First-principles data

Task: estimate the HSE06 result for a defect pair of P on the Ge site and B on the Ge site (P_Ge–B_Ge) in zinc-blende Si0.5Ge0.5 (ordered alloy, lowest-energy configuration for each charge state) (remark: not checked against measurements).
Answer: relaxation volume of the defect with charge 0 -28.1 Å³, lower bound over defect orientations of the formation energy change per unit tensile biaxial strain in the (001) plane, defect charge 0 192 meV/%, maximum dE_f/dε over defect orientations for biaxial tensile strain in the (001) plane, charge state 0 196 meV/%, strain sensitivity of the defect formation energy under [110] uniaxial tensile stress, signed minimum over orientations (q = 0) 90 meV/% and strain derivative of the defect formation energy for uniaxial stress along [110] (tensile strain positive), charge state 0, maximum over defect orientations 94 meV/%

Task: estimate the r2SCAN+rVV10 result for EtOH adsorbed on bare Pd(111) (coverage 0.95 per nm², intact).
Answer: closest bonding distance of adsorbate O to surface Pd 2.30 Å, largest change in C-O bond length on adsorption 0.022 Å and largest change in C-H bond length on adsorption 0.014 Å

Task: estimate the transition-state theory on r2SCAN+rVV10 result for tetrakis(dimethylamido)hafnium adsorbed on a full inhibitor layer of butylamine (bound by BuNH2 → C4H10N* + ½ H2; 6.1 per nm²), less one molecule per cell, on W(110) (clean surface) (slab cell with a surface area of 1.48 nm²) (remark: not checked against measurements; with estimated vibrations).
Answer: log10 of the first-order rate constant for molecular desorption in s⁻¹ at 150 °C 12.9

Task: estimate the LAK on r2SCAN geometries result for InGaZnO4 (R3m) with Tl on 11.1% of the Ga sites (1.4×10²¹ cm⁻³) (crystal with Ga and Zn in separate layers, periodic array of neutral dopants, at the undoped r2SCAN lattice, no spin-orbit coupling) (remark: not checked against measurements).
Answer: v_doped/v_undoped (conduction band velocity, supercell folding corrected, at the filling level for one electron per dopant) 0.93, fraction of spectral weight remaining in the unfolded conduction band at the one-electron-per-dopant filling level 73 %, relative Tl weight in conduction-band states at the one-electron-per-dopant filling level 19 % and projection of the pristine host conduction band onto the atom the dopant replaces, at the Fermi energy assuming one electron per dopant 1.9 %